Relaxed structures from a DFT study of interstitial N at the coincidence interface of NiAl(110) with N-terminated wurtzite AlN(000-1)

They can include metastable forms and reference structures, such as a clean host or a free molecule. Learned potentials proposed many of the starting structures, and made any amorphous part.

A periodic cell (Al98N45Ni54), relaxed in r2SCAN with the first 38 atoms held:
197
Lattice="0 8.0993 0 -11.4542 0 0 0.2327 -0.3445 24.4566" pbc="T T T"
N -10.831 3.317 20.547
N -6.683 7.758 20.545
N -9.78 0.406 20.621
N -1.451 1.138 20.65
N -4.585 1.871 20.622
N -7.696 2.583 20.568
N -2.509 4.079 20.589
N -5.62 4.825 20.615
N -8.712 5.543 20.612
N -0.382 6.274 20.596
N -3.549 7.023 20.559
Al -2.155 5.847 21.09
Al -3.206 0.655 21.216
Al -6.334 1.389 21.159
Al -9.443 2.183 21.192
Al -1.115 2.923 21.241
Al -10.458 5.036 21.162
Al -5.301 6.611 21.161
Al -0.059 -0.08 21.291
Al -4.247 3.633 21.283
Al -7.349 4.309 21.256
Al -8.4 7.311 21.261
Ni -6.362 7.704 23.45
Ni -9.267 3.592 23.529
Ni -3.523 7.71 23.565
Al -10.706 1.596 23.739
Al -7.821 1.606 23.709
Al -4.938 1.633 23.685
Al -2.098 1.623 23.724
Ni -6.432 3.643 23.675
Ni -0.684 3.629 23.657
Ni -3.584 3.658 23.727
Al -7.819 5.661 23.746
Ni -9.199 7.661 23.707
Ni -0.631 7.693 23.741
Al -10.674 5.668 23.791
Al -4.978 5.652 23.759
Al -2.094 5.662 23.805
Al -10.905 3.971 1.223
Al -8.066 3.971 1.226
Al -8.014 8.028 1.222
Al -5.201 8.041 1.18
Al -2.35 8.035 1.232
Ni -9.471 1.929 1.269
Ni -0.906 1.947 1.295
Ni -6.612 1.976 1.266
Ni -3.769 1.977 1.297
Al -5.201 3.984 1.268
Al -2.327 3.985 1.256
Ni -9.453 6.003 1.323
Ni -6.624 5.989 1.333
Ni -3.786 6.015 1.298
Ni -0.884 6.006 1.302
Al -10.899 8.024 1.266
Ni -6.598 8.018 3.244
Ni -3.753 8.027 3.249
Al -10.923 1.95 3.28
Al -8.045 1.945 3.274
Al -5.169 1.949 3.278
Al -2.325 1.951 3.297
Ni -9.488 3.971 3.251
Ni -6.612 3.972 3.306
Ni -3.739 3.977 3.322
Ni -0.898 3.968 3.279
Al -10.92 5.994 3.314
Al -8.051 5.997 3.324
Al -5.172 5.998 3.318
Al -2.317 5.999 3.312
Ni -9.48 8.024 3.29
Ni -0.901 8.025 3.275
Ni -6.572 1.937 5.24
Ni -9.508 1.933 5.258
Ni -3.725 1.948 5.319
Ni -0.911 1.944 5.313
Al -10.933 3.97 5.311
Al -8.061 3.974 5.285
Al -5.162 3.97 5.332
Ni -9.524 6 5.346
Ni -6.593 5.968 5.329
Ni -3.711 5.985 5.342
Al -10.921 8.021 5.309
Al -8.035 8.01 5.277
Al -5.156 8.011 5.29
Al -2.315 8.019 5.317
Al -2.301 3.971 5.374
Ni -0.889 6.006 5.369
Al -8.016 1.956 7.174
Ni -9.483 -0.08 7.31
Ni -6.584 -0.083 7.281
Ni -3.715 -0.074 7.333
Ni -0.86 -0.07 7.34
Al -10.935 1.972 7.319
Al -5.174 1.961 7.314
Ni -9.478 3.949 7.276
Ni -6.632 4.026 7.307
Al -8.076 6.012 7.299
Al -5.15 6.002 7.349
Al -2.329 1.947 7.419
Ni -3.759 3.97 7.415
Ni -0.884 3.957 7.438
Al -10.895 5.946 7.442
Al -2.296 5.987 7.42
Ni -9.386 1.93 9.107
Ni -6.709 2.17 9.153
Al -5.182 -0.102 9.284
Al -7.956 0.074 9.28
Ni -6.708 5.97 9.254
Al -10.796 -0.057 9.393
Al -2.213 -0.071 9.354
Ni -0.778 1.903 9.428
Ni -10.773 3.931 9.412
Al -2.348 3.924 9.415
Al -8.25 4.008 9.397
Al -5.28 4.047 9.411
Ni -3.981 1.95 9.519
Ni -0.815 5.942 9.504
Ni -3.731 6.024 9.5
Ni -9.392 6.143 9.45
N -6.611 7.685 10.728
Ni -3.58 -0.067 11.2
Al -6.022 1.422 11.238
Al -10.307 2.206 11.203
Ni -0.676 -0.06 11.294
Ni -0.893 3.637 11.256
Ni -3.933 3.958 11.317
Ni -6.893 4.441 11.291
Al -10.707 5.42 11.292
Al -2.248 5.907 11.429
Al -5.281 6.265 11.372
Al -8.066 6.625 11.364
Al -2.452 1.94 11.487
N -9.555 2.162 12.987
N -3.179 0.769 13.089
N -6.315 1.441 13.089
N -8.399 7.261 13.113
N -0.11 -0.042 13.191
N -1.202 2.908 13.164
N -4.237 3.668 13.245
N -7.379 4.382 13.178
N -10.51 5.168 13.171
N -5.293 6.587 13.243
N -2.171 5.882 13.309
Al -9.81 0.384 13.632
Al -7.762 2.621 13.595
Al -4.586 1.927 13.736
Al -10.889 3.382 13.693
Al -3.546 7.093 13.749
Al -6.672 7.783 13.718
Al -1.418 1.132 13.793
Al -2.526 4.118 13.791
Al -5.634 4.805 13.765
Al -8.753 5.53 13.782
Al -0.429 6.342 13.799
N -7.728 2.594 15.544
N -9.787 0.393 15.565
N -4.589 1.867 15.629
N -10.837 3.344 15.6
N -6.682 7.771 15.615
N -1.464 1.139 15.663
N -2.5 4.085 15.688
N -5.632 4.81 15.662
N -8.753 5.543 15.654
N -0.409 6.291 15.686
N -3.547 7.056 15.655
Al -0.065 -0.043 16.224
Al -3.212 0.702 16.246
Al -6.345 1.428 16.186
Al -9.454 2.143 16.17
Al -1.125 2.899 16.229
Al -4.253 3.63 16.225
Al -7.375 4.342 16.198
Al -10.493 5.094 16.23
Al -2.168 5.852 16.229
Al -5.301 6.578 16.2
Al -8.425 7.314 16.199
N -0.078 -0.019 18.125
N -3.207 0.724 18.137
N -6.334 1.447 18.088
N -9.454 2.167 18.076
N -1.126 2.912 18.118
N -4.259 3.65 18.122
N -7.375 4.375 18.103
N -10.486 5.115 18.122
N -2.165 5.869 18.133
N -5.302 6.598 18.101
N -8.43 7.332 18.097
Al -9.79 0.422 18.715
Al -1.456 1.163 18.734
Al -4.594 1.903 18.71
Al -7.714 2.623 18.672
Al -10.832 3.351 18.669
Al -2.512 4.097 18.691
Al -5.633 4.837 18.702
Al -8.735 5.572 18.701
Al -0.404 6.315 18.69
Al -3.557 7.057 18.668
Al -6.684 7.785 18.655

A periodic cell (Al98N45Ni54), relaxed in r2SCAN with the first 38 atoms held:
197
Lattice="0 8.0993 0 -11.4542 0 0 0.2327 -0.3445 24.4566" pbc="T T T"
N -10.831 3.317 20.547
N -6.683 7.758 20.545
N -9.78 0.406 20.621
N -1.451 1.138 20.65
N -4.585 1.871 20.622
N -7.696 2.583 20.568
N -2.509 4.079 20.589
N -5.62 4.825 20.615
N -8.712 5.543 20.612
N -0.382 6.274 20.596
N -3.549 7.023 20.559
Al -2.155 5.847 21.09
Al -3.206 0.655 21.216
Al -6.334 1.389 21.159
Al -9.443 2.183 21.192
Al -1.115 2.923 21.241
Al -10.458 5.036 21.162
Al -5.301 6.611 21.161
Al -0.059 -0.08 21.291
Al -4.247 3.633 21.283
Al -7.349 4.309 21.256
Al -8.4 7.311 21.261
Ni -6.362 7.704 23.45
Ni -9.267 3.592 23.529
Ni -3.523 7.71 23.565
Al -10.706 1.596 23.739
Al -7.821 1.606 23.709
Al -4.938 1.633 23.685
Al -2.098 1.623 23.724
Ni -6.432 3.643 23.675
Ni -0.684 3.629 23.657
Ni -3.584 3.658 23.727
Al -7.819 5.661 23.746
Ni -9.199 7.661 23.707
Ni -0.631 7.693 23.741
Al -10.674 5.668 23.791
Al -4.978 5.652 23.759
Al -2.094 5.662 23.805
Al -10.918 3.959 1.224
Al -8.076 3.958 1.228
Al -8.025 8.015 1.22
Al -5.212 8.029 1.176
Al -2.365 8.024 1.226
Ni -9.479 1.917 1.267
Ni -0.92 1.937 1.289
Ni -6.622 1.964 1.271
Ni -3.786 1.964 1.293
Al -5.212 3.971 1.267
Al -2.34 3.973 1.254
Ni -9.464 5.989 1.323
Ni -6.634 5.976 1.328
Ni -3.795 6 1.298
Ni -0.897 5.996 1.302
Al -10.911 8.012 1.264
Ni -6.611 7.995 3.233
Ni -3.774 7.994 3.246
Al -10.948 1.919 3.268
Al -8.059 1.917 3.274
Al -5.189 1.921 3.282
Al -2.361 1.921 3.289
Ni -9.509 3.94 3.254
Ni -3.763 3.948 3.322
Ni -0.93 3.935 3.276
Ni -6.624 3.955 3.314
Al -10.948 5.962 3.309
Al -8.07 5.965 3.32
Al -5.188 5.969 3.314
Al -2.34 5.968 3.317
Ni -9.499 7.991 3.283
Ni -0.94 7.998 3.264
Ni -9.541 1.879 5.238
Ni -6.587 1.894 5.259
Ni -3.76 1.902 5.328
Ni -0.969 1.889 5.28
Al -10.973 3.922 5.294
Al -8.086 3.92 5.283
Ni -9.558 5.948 5.338
Ni -6.607 5.915 5.309
Ni -3.746 5.929 5.35
Al -10.977 7.968 5.273
Al -8.057 7.957 5.26
Al -5.17 7.964 5.287
Al -2.362 7.966 5.335
Al -5.189 3.914 5.35
Al -2.337 3.922 5.384
Ni -0.931 5.949 5.379
Al -11.01 1.907 7.249
Al -8.066 1.88 7.157
Ni -9.532 3.885 7.244
Ni -6.592 7.892 7.232
Ni -9.567 7.956 7.232
Ni -6.676 3.894 7.338
Al -8.099 5.928 7.282
Ni -0.9 7.953 7.344
Al -5.231 1.877 7.356
Al -2.365 1.885 7.41
Ni -3.798 3.901 7.442
Ni -0.904 3.907 7.447
Al -5.191 5.916 7.358
Al -2.333 5.929 7.431
Ni -3.777 7.966 7.403
Al -10.915 5.884 7.454
Ni -9.53 1.895 9.028
Al -8.096 -0.003 9.089
Ni -6.864 2.046 9.24
Ni -6.719 5.89 9.254
Al -10.827 -0.126 9.381
Ni -0.805 1.867 9.397
Ni -10.79 3.916 9.42
Al -8.302 3.936 9.372
Al -5.358 3.919 9.442
Al -2.364 3.886 9.427
Al -5.318 7.958 9.376
Al -2.238 7.965 9.377
Ni -3.931 1.879 9.483
Ni -0.815 5.902 9.521
Ni -3.803 5.962 9.477
Ni -9.348 6.099 9.481
N -6.873 0.319 10.531
Ni -3.664 -0.121 11.197
Al -10.31 2.194 11.201
Ni -0.673 -0.035 11.296
Al -5.807 1.69 11.328
Ni -0.911 3.59 11.273
Ni -3.959 3.812 11.32
Ni -7.004 4.571 11.288
Al -10.675 5.393 11.295
Al -7.937 6.925 11.297
Al -2.252 5.876 11.416
Al -5.171 6.042 11.382
Al -2.451 1.846 11.458
N -9.517 2.188 12.976
N -3.139 0.784 13.103
N -6.232 1.499 13.149
N -8.334 7.336 13.092
N -0.073 -0.017 13.185
N -1.144 2.942 13.201
N -7.35 4.401 13.196
N -10.469 5.202 13.164
N -5.26 6.601 13.206
N -4.199 3.697 13.281
N -2.139 5.898 13.295
Al -9.773 0.42 13.631
Al -7.722 2.644 13.607
Al -10.837 3.415 13.699
Al -8.701 5.585 13.733
Al -3.507 7.108 13.747
Al -6.609 7.833 13.719
Al -1.374 1.164 13.797
Al -4.519 1.956 13.794
Al -2.48 4.138 13.798
Al -5.615 4.815 13.787
Al -0.395 6.366 13.788
N -9.758 0.414 15.563
N -7.703 2.612 15.557
N -10.8 3.366 15.606
N -8.724 5.576 15.626
N -6.644 7.791 15.614
N -1.432 1.156 15.669
N -4.547 1.888 15.67
N -2.47 4.107 15.696
N -5.606 4.832 15.674
N -0.383 6.311 15.678
N -3.521 7.072 15.652
Al -0.036 -0.027 16.223
Al -6.316 1.45 16.191
Al -9.428 2.161 16.176
Al -1.093 2.919 16.229
Al -4.222 3.655 16.24
Al -7.36 4.367 16.192
Al -10.459 5.119 16.219
Al -2.138 5.87 16.231
Al -5.273 6.597 16.21
Al -8.394 7.335 16.192
Al -3.176 0.714 16.258
N -0.06 -0.01 18.125
N -3.188 0.731 18.146
N -6.319 1.459 18.094
N -9.439 2.176 18.08
N -1.109 2.922 18.119
N -4.243 3.664 18.132
N -7.363 4.389 18.1
N -10.468 5.128 18.117
N -2.148 5.88 18.134
N -5.286 6.61 18.107
N -8.413 7.343 18.093
Al -9.775 0.431 18.714
Al -1.438 1.172 18.736
Al -4.579 1.912 18.71
Al -7.701 2.634 18.672
Al -10.817 3.362 18.667
Al -2.495 4.106 18.692
Al -5.622 4.847 18.702
Al -8.721 5.584 18.7
Al -0.388 6.325 18.69
Al -3.541 7.065 18.672
Al -6.67 7.796 18.656

A periodic cell (Al98N45Ni54), relaxed in r2SCAN with the first 38 atoms held:
197
Lattice="0 8.0993 0 -11.4542 0 0 0.2327 -0.3445 24.4566" pbc="T T T"
N -10.831 3.317 20.547
N -6.683 7.758 20.545
N -9.78 0.406 20.621
N -1.451 1.138 20.65
N -4.585 1.871 20.622
N -7.696 2.583 20.568
N -2.509 4.079 20.589
N -5.62 4.825 20.615
N -8.712 5.543 20.612
N -0.382 6.274 20.596
N -3.549 7.023 20.559
Al -2.155 5.847 21.09
Al -3.206 0.655 21.216
Al -6.334 1.389 21.159
Al -9.443 2.183 21.192
Al -1.115 2.923 21.241
Al -10.458 5.036 21.162
Al -5.301 6.611 21.161
Al -0.059 -0.08 21.291
Al -4.247 3.633 21.283
Al -7.349 4.309 21.256
Al -8.4 7.311 21.261
Ni -6.362 7.704 23.45
Ni -9.267 3.592 23.529
Ni -3.523 7.71 23.565
Al -10.706 1.596 23.739
Al -7.821 1.606 23.709
Al -4.938 1.633 23.685
Al -2.098 1.623 23.724
Ni -6.432 3.643 23.675
Ni -0.684 3.629 23.657
Ni -3.584 3.658 23.727
Al -7.819 5.661 23.746
Ni -9.199 7.661 23.707
Ni -0.631 7.693 23.741
Al -10.674 5.668 23.791
Al -4.978 5.652 23.759
Al -2.094 5.662 23.805
Al -10.91 3.971 1.225
Al -8.072 3.972 1.228
Al -8.019 8.028 1.22
Al -5.205 8.041 1.179
Al -2.357 8.035 1.228
Ni -9.476 1.927 1.268
Ni -0.91 1.946 1.292
Ni -6.619 1.975 1.263
Ni -3.774 1.978 1.289
Al -5.208 3.985 1.266
Al -2.331 3.985 1.255
Ni -9.458 6.001 1.322
Ni -6.628 5.99 1.335
Ni -3.792 6.013 1.303
Ni -0.89 6.006 1.301
Al -10.906 8.024 1.263
Ni -6.607 8.031 3.243
Ni -3.761 8.032 3.246
Al -10.937 1.956 3.276
Al -8.059 1.953 3.272
Al -5.177 1.954 3.266
Al -2.33 1.955 3.288
Ni -9.498 3.982 3.263
Ni -6.619 3.978 3.307
Ni -3.749 3.978 3.315
Ni -0.91 3.976 3.279
Al -10.931 5.999 3.311
Al -8.053 6.002 3.325
Al -5.183 6.004 3.324
Al -2.334 6.002 3.316
Ni -9.488 8.029 3.275
Ni -0.92 8.025 3.268
Ni -6.578 1.946 5.223
Al -10.951 -0.073 5.282
Al -2.339 -0.076 5.332
Ni -9.538 1.95 5.255
Ni -3.731 1.957 5.291
Ni -0.93 1.953 5.312
Al -10.949 3.978 5.317
Al -8.078 3.981 5.289
Al -5.165 3.98 5.33
Ni -9.524 6.005 5.333
Ni -6.601 5.976 5.35
Al -8.048 8.015 5.267
Al -5.161 8.015 5.288
Al -2.319 3.981 5.375
Ni -3.738 5.991 5.361
Ni -0.918 6.017 5.358
Al -8.024 1.961 7.139
Ni -9.534 -0.093 7.249
Ni -6.58 -0.084 7.255
Al -10.967 1.961 7.326
Al -5.165 1.957 7.273
Ni -9.504 3.943 7.322
Ni -6.628 3.997 7.293
Al -8.075 5.998 7.326
Ni -3.762 -0.082 7.389
Ni -0.873 -0.078 7.352
Al -2.35 1.939 7.39
Ni -3.774 3.992 7.443
Ni -0.906 3.957 7.441
Al -10.929 5.947 7.385
Al -5.205 6.01 7.407
Al -2.315 5.984 7.423
Ni -9.364 1.96 9.049
Al -8.016 0.084 9.13
Ni -6.648 2.071 9.123
Ni -9.503 5.896 9.347
Al -10.812 -0.125 9.423
Al -5.287 -0.062 9.377
Al -2.27 -0.127 9.365
Ni -0.885 1.827 9.395
Ni -3.919 1.95 9.42
Ni -10.85 3.793 9.446
Al -8.172 3.963 9.377
Al -5.328 4.073 9.375
Al -2.315 3.91 9.456
Ni -0.774 5.931 9.492
Ni -3.742 5.982 9.496
Ni -6.885 6.148 9.525
N -9.328 0.54 10.524
Ni -3.715 -0.143 11.192
Ni -0.793 -0.039 11.303
Al -5.778 1.984 11.285
Al -10.179 2.063 11.285
Ni -0.865 3.362 11.319
Ni -3.991 3.845 11.305
Ni -6.841 4.241 11.284
Al -10.745 5.231 11.295
Al -5.297 6.112 11.347
Al -8.516 7.046 11.262
Al -2.57 1.828 11.448
Al -2.24 5.876 11.405
N -3.173 0.759 13.091
N -6.265 1.45 13.06
N -9.522 2.177 13.074
N -8.401 7.299 13.101
N -0.099 -0.031 13.181
N -7.354 4.369 13.181
N -10.491 5.164 13.167
N -5.286 6.572 13.191
N -1.154 2.931 13.255
N -4.217 3.658 13.271
N -2.157 5.872 13.281
Al -7.728 2.617 13.616
Al -9.81 0.405 13.683
Al -10.853 3.39 13.738
Al -8.714 5.537 13.731
Al -3.535 7.079 13.734
Al -6.648 7.794 13.663
Al -1.403 1.15 13.791
Al -4.557 1.913 13.78
Al -2.5 4.114 13.802
Al -5.625 4.796 13.772
Al -0.412 6.346 13.783
N -9.78 0.392 15.592
N -7.706 2.587 15.564
N -10.815 3.35 15.638
N -8.736 5.549 15.623
N -3.539 7.054 15.64
N -6.667 7.773 15.58
N -1.454 1.137 15.67
N -4.572 1.866 15.655
N -2.493 4.091 15.699
N -5.619 4.814 15.664
N -0.4 6.293 15.675
Al -0.062 -0.045 16.231
Al -6.333 1.421 16.191
Al -9.437 2.145 16.185
Al -1.113 2.902 16.23
Al -4.242 3.635 16.235
Al -7.367 4.346 16.19
Al -10.473 5.105 16.227
Al -2.157 5.854 16.229
Al -5.293 6.582 16.194
Al -8.406 7.311 16.189
Al -3.195 0.696 16.251
N -0.072 -0.02 18.13
N -3.2 0.721 18.14
N -6.327 1.443 18.092
N -9.444 2.166 18.087
N -1.121 2.912 18.122
N -4.255 3.652 18.128
N -7.369 4.377 18.099
N -10.476 5.122 18.122
N -2.159 5.871 18.133
N -5.296 6.6 18.096
N -8.417 7.33 18.091
Al -9.782 0.42 18.713
Al -1.449 1.164 18.735
Al -4.588 1.901 18.71
Al -7.706 2.623 18.672
Al -10.825 3.354 18.665
Al -2.506 4.097 18.69
Al -5.629 4.839 18.7
Al -8.727 5.573 18.701
Al -0.397 6.316 18.692
Al -3.551 7.056 18.669
Al -6.677 7.784 18.657

A periodic cell (Al98N45Ni54), relaxed in r2SCAN with the first 38 atoms held:
197
Lattice="0 8.0993 0 -11.4542 0 0 0.2327 -0.3445 24.4566" pbc="T T T"
N -10.831 3.317 20.547
N -6.683 7.758 20.545
N -9.78 0.406 20.621
N -1.451 1.138 20.65
N -4.585 1.871 20.622
N -7.696 2.583 20.568
N -2.509 4.079 20.589
N -5.62 4.825 20.615
N -8.712 5.543 20.612
N -0.382 6.274 20.596
N -3.549 7.023 20.559
Al -2.155 5.847 21.09
Al -3.206 0.655 21.216
Al -6.334 1.389 21.159
Al -9.443 2.183 21.192
Al -1.115 2.923 21.241
Al -10.458 5.036 21.162
Al -5.301 6.611 21.161
Al -0.059 -0.08 21.291
Al -4.247 3.633 21.283
Al -7.349 4.309 21.256
Al -8.4 7.311 21.261
Ni -6.362 7.704 23.45
Ni -9.267 3.592 23.529
Ni -3.523 7.71 23.565
Al -10.706 1.596 23.739
Al -7.821 1.606 23.709
Al -4.938 1.633 23.685
Al -2.098 1.623 23.724
Ni -6.432 3.643 23.675
Ni -0.684 3.629 23.657
Ni -3.584 3.658 23.727
Al -7.819 5.661 23.746
Ni -9.199 7.661 23.707
Ni -0.631 7.693 23.741
Al -10.674 5.668 23.791
Al -4.978 5.652 23.759
Al -2.094 5.662 23.805
Al -10.924 3.979 1.221
Al -8.084 3.979 1.224
Al -8.036 8.035 1.224
Al -5.227 8.046 1.176
Al -2.376 8.043 1.226
Ni -9.485 1.937 1.264
Ni -6.633 1.981 1.27
Ni -3.803 1.982 1.292
Ni -0.928 1.958 1.283
Al -5.227 3.992 1.266
Al -2.354 3.992 1.252
Ni -9.471 6.012 1.325
Ni -6.648 5.997 1.33
Ni -3.808 6.02 1.298
Ni -0.905 6.015 1.304
Al -10.918 8.033 1.267
Ni -9.517 3.989 3.246
Ni -6.635 8.045 3.244
Ni -3.805 8.045 3.244
Al -10.96 1.97 3.265
Al -8.075 1.969 3.276
Al -5.219 1.974 3.286
Al -2.385 1.973 3.276
Ni -6.649 4.004 3.314
Ni -3.795 4 3.32
Ni -0.943 3.991 3.261
Al -10.959 6.016 3.31
Al -8.085 6.021 3.326
Al -5.217 6.023 3.316
Al -2.362 6.02 3.311
Ni -9.509 8.038 3.297
Ni -0.956 8.048 3.261
Ni -9.555 1.957 5.238
Al -11.002 -0.046 5.275
Al -8.078 -0.047 5.293
Al -5.212 -0.043 5.302
Al -2.39 -0.047 5.306
Ni -6.625 1.986 5.275
Ni -3.799 1.995 5.32
Ni -1.002 1.982 5.253
Al -10.991 4.009 5.277
Al -8.108 4.012 5.288
Ni -9.564 6.042 5.344
Ni -6.642 6.023 5.331
Ni -3.793 6.022 5.339
Al -5.234 4.008 5.353
Al -2.37 4.012 5.355
Ni -0.956 6.035 5.366
Al -11.072 2.019 7.211
Al -8.12 2.013 7.189
Ni -9.564 4.018 7.227
Ni -6.61 -0.052 7.307
Ni -9.62 -0.018 7.263
Ni -0.962 -0.045 7.325
Al -8.119 6.063 7.315
Ni -3.781 -0.025 7.351
Al -5.259 2.001 7.371
Al -2.406 1.989 7.393
Ni -6.728 4.039 7.378
Ni -3.825 4.011 7.398
Ni -0.961 4.031 7.399
Al -10.959 6.002 7.425
Al -5.236 6.026 7.379
Al -2.382 6.035 7.406
Ni -9.673 2.083 9.021
Al -8.15 0.153 9.111
Al -5.234 -0.076 9.319
Ni -6.887 2.193 9.28
Al -10.925 0.047 9.367
Al -2.286 -0.041 9.394
Ni -0.898 1.999 9.357
Ni -10.881 4.05 9.376
Al -5.336 4.03 9.393
Al -2.424 3.969 9.393
Al -8.374 4.14 9.377
Ni -6.777 6.076 9.402
Ni -9.449 6.265 9.428
Ni -3.935 1.955 9.508
Ni -3.795 6.013 9.483
Ni -0.883 6.01 9.455
N -7.594 0.82 10.822
Ni -3.76 -0.015 11.216
Al -8.865 2.192 11.222
Ni -0.967 3.747 11.178
Ni -4.003 3.874 11.321
Ni -6.92 4.115 11.26
Al -10.72 5.535 11.264
Al -8.03 7.072 11.286
Ni -0.69 7.845 11.311
Al -5.939 1.697 11.388
Al -2.284 5.903 11.407
Al -5.268 6.098 11.356
Al -2.387 1.906 11.505
N -9.35 2.156 13.044
N -3.116 0.764 13.116
N -1.133 2.886 13.07
N -10.451 5.151 13.111
N -8.318 7.271 13.122
N -0.035 -0.041 13.171
N -6.19 1.443 13.239
N -7.295 4.361 13.204
N -5.247 6.573 13.207
N -4.171 3.656 13.276
N -2.132 5.883 13.289
Al -9.737 0.393 13.638
Al -10.789 3.342 13.591
Al -7.616 2.628 13.742
Al -8.679 5.52 13.72
Al -3.499 7.09 13.749
Al -1.345 1.124 13.78
Al -4.481 1.919 13.816
Al -2.449 4.108 13.766
Al -5.57 4.795 13.783
Al -0.371 6.334 13.77
Al -6.593 7.781 13.756
N -10.785 3.329 15.542
N -9.736 0.391 15.566
N -7.661 2.594 15.637
N -8.705 5.539 15.619
N -6.627 7.759 15.644
N -1.406 1.134 15.652
N -4.516 1.867 15.692
N -2.438 4.079 15.669
N -5.576 4.811 15.677
N -0.36 6.285 15.66
N -3.502 7.052 15.654
Al -0.015 -0.053 16.215
Al -6.28 1.418 16.221
Al -9.414 2.142 16.174
Al -1.064 2.895 16.212
Al -4.192 3.635 16.24
Al -7.329 4.359 16.217
Al -10.444 5.079 16.193
Al -2.116 5.845 16.216
Al -5.249 6.573 16.222
Al -8.383 7.303 16.196
Al -3.147 0.693 16.26
N -0.05 -0.027 18.118
N -3.169 0.716 18.147
N -6.301 1.442 18.114
N -9.434 2.166 18.079
N -1.095 2.907 18.107
N -4.225 3.653 18.132
N -7.348 4.384 18.115
N -10.459 5.108 18.101
N -2.135 5.863 18.123
N -5.27 6.596 18.114
N -8.406 7.328 18.095
Al -9.767 0.42 18.712
Al -1.424 1.159 18.734
Al -4.562 1.9 18.713
Al -7.691 2.623 18.669
Al -10.808 3.351 18.668
Al -2.481 4.094 18.691
Al -5.606 4.836 18.709
Al -8.716 5.571 18.701
Al -0.377 6.309 18.683
Al -3.526 7.052 18.671
Al -6.661 7.78 18.66
